Na2AlBr5 (space group Cmcm) | r2SCAN+rVV10 | m_e*[001]: 0.44 mₑ | electron effective mass along the a axis: 0.47 mₑ | conduction-band effective mass along b: 0.65 mₑ
Li(NH3)2NH2 (space group C2221) | r2SCAN+rVV10 | conduction-band effective mass along b: 0.44 mₑ | m_e*[001]: 0.52 mₑ | electron effective mass along the a axis: 0.54 mₑ
K2NaInSb2 (space group Cmce) | r2SCAN+rVV10 | electron effective mass along the a axis: 0.24 mₑ | m_e*[001]: 0.27 mₑ | conduction-band effective mass along b: 0.40 mₑ
C19H13BF2N2O2 (space group Cc) | r2SCAN+rVV10 | electron eff. mass (8° off the (100) normal): 2.6 mₑ | conduction-band effective mass along b: 5.8 mₑ | effective mass of electrons at an angle of 8° to the crystallographic c axis: 21 mₑ
CsRbGeOS2 (space group C2/m) | r2SCAN+rVV10 | effective mass of electrons at an angle of 3° to [10−1]: 0.34 mₑ | electron effective mass in a direction tilted 23 degrees from the perpendicular to the ab plane: 0.43 mₑ | conduction-band effective mass along b: 0.65 mₑ
Tl2Ba(SeO3)2 (space group R-3m) | r2SCAN+rVV10 | conduction-band effective mass parallel to the ab plane: 0.75 mₑ | m_e*[001]: 1.5 mₑ
CdZnTe2 (space group R3m) | r2SCAN+rVV10 | conduction-band effective mass parallel to the ab plane: 0.11 mₑ | m_e*[001]: 0.13 mₑ
KCe2Br6 (space group C2/m) | r2SCAN+U | conduction-band effective mass along b: 4.9 mₑ | electron effective mass along the a axis: 13 mₑ
CaZnSnAs2 (space group Cmc21) | r²SCAN | electron effective mass along the a axis: 0.27 mₑ | m_e*[001]: 0.63 mₑ | conduction-band effective mass along b: 0.64 mₑ
Y3AgSiS7 (space group P63) | r²SCAN | conduction-band effective mass parallel to the ab plane: 1.4 mₑ | m_e*[001]: 0.70 mₑ
CsPuSbO6 (space group Imma) | r²SCAN | conduction-band effective mass along b: 1.6 mₑ | electron effective mass along the a axis: 1.7 mₑ | m_e*[001]: 1.8 mₑ
ZrVBr6 (space group P-31m) | r2SCAN+U+rVV10 | conduction-band effective mass parallel to the ab plane: 13 mₑ | m_e*[001]: 0.61 mₑ